alpha-quartz silicon dioxide, H interstitial, charge +1, C1 symmetry, local vibrational mode: the highest of 2, mainly a stretch of O-H by r²SCAN (remark: may depend on the cell's size and k-points) → fraction of the mode's kinetic energy localized on the defect's H atom 0.94, squared amplitude of the normalised mass-weighted eigenvector on one O atom at a distance of 1.00 Å from the defect H 0.06, polar angle θ of the displacement relative to c (defect H) 85 °
2H-molybdenum(IV) sulfide, complex of substitutional C on the S site and a H interstitial, 2H polytype, at the measured lattice, charge -1, C3v symmetry, local vibrational mode: the highest of 5, mainly a stretch of C-H by r²SCAN → fraction of the mode's kinetic energy localized on the defect's H atom 0.92, fraction of the mode's kinetic energy localized on the defect's C atom 0.08, polar angle θ of the displacement relative to c (defect H) 0 °
baddeleyite-type hafnium dioxide, complex of substitutional Si on the Hf site and a N interstitial, charge +1, C1 symmetry, local vibrational mode: the 3rd highest of 4, mainly a stretch of O-Si by r²SCAN → squared amplitude of the normalised mass-weighted eigenvector on one O atom at a distance of 1.64 Å from the defect Si 0.48, fraction of the mode's kinetic energy localized on the defect's Si atom 0.18, squared amplitude of the normalised mass-weighted eigenvector on one O atom at a distance of 1.62 Å from the defect Si 0.17, squared amplitude of the normalised mass-weighted eigenvector on one O atom at a distance of 1.42 Å from the defect N 0.03, squared amplitude of the normalised mass-weighted eigenvector on one O atom at a distance of 1.65 Å from the defect Si 0.03, fraction of the mode's kinetic energy localized on the defect's N atom 0.03
InGaZnO4 (space group P2/m), Si on Ga's site, Ga and Zn ordered in rows, charge +1, Cs symmetry, local vibrational mode: the 2nd highest of 4 by r²SCAN → fraction of the mode's kinetic energy localized on the defect's Si atom 0.44, fraction of the mode's kinetic energy on an O atom 1.66 Å from the defect's Si (larger fraction of 2 such atoms) 0.25, mode kinetic energy fraction on O at 1.66 Å from the defect Si atom (lower value of 2 such neighbors) 0.25
zinc-blende gallium(III) phosphide (space group F-43m), P interstitial, charge +1, Cs symmetry, local vibrational mode: the 2nd highest of 6 found about its light atoms, mainly a stretch of Ga-P by r²SCAN (remark: further local modes may be missing) → fraction of the mode's kinetic energy on a Ga atom 2.21 Å from the defect's P atom 0.29, fraction of the mode's kinetic energy localized on the defect's P atom 0.25, normalised kinetic energy distribution (KED) weight of the P atom contributing more to the mode out of 2 nearby 0.24, modal KE fraction (nearby P, lower value of 2) 0.10, fractional contribution to the mode's kinetic energy from one P neighbor 2.19 Å from the defect P (top contributor of 2 such neighbors) 0.04, fraction of the mode's kinetic energy on a P atom 2.19 Å from the defect P (smaller fraction of 2 such atoms) 0.04
wurtzite aluminium nitride (space group P63mc), complex of substitutional B on the Al site and a H interstitial, charge -1, Cs symmetry, local vibrational mode: the 5th highest of 5, mostly of atoms other than the defect's H and B, in a phonon gap by r²SCAN → squared amplitude of the normalised mass-weighted eigenvector on one Al atom at a distance of 1.83 Å from the defect H 0.03
zinc-blende gallium(III) arsenide, complex of substitutional B on the Ga site and a H interstitial, charge 0, C3v symmetry, local vibrational mode: the 2nd highest of 4, a bend or wag of H across its bond to B, 2-fold degenerate by r²SCAN → fraction of the mode's kinetic energy localized on the defect's H atom 0.92, fraction of the mode's kinetic energy localized on the defect's B atom 0.07
periclase (magnesia), H interstitial, charge +1, C3v symmetry, local vibrational mode: the highest of 2, mainly a stretch of O-H by r²SCAN → fraction of the mode's kinetic energy localized on the defect's H atom 0.94, squared amplitude of the normalised mass-weighted eigenvector on one O atom at a distance of 0.97 Å from the defect H 0.06, displacement angle θ relative to ⟨111⟩ (defect H) 0 °